Simulation summary

According to r2SCAN+D3(BJ), ZrTiPt2Te8 (P2/m) has an average DOS within approximately ±0.4 eV of the Fermi level of 0.359 states/eV per atom.
According to PBEsol, θ-CuGa2 has an average DOS within approximately ±0.4 eV of the Fermi level of 0.250 states/eV per atom.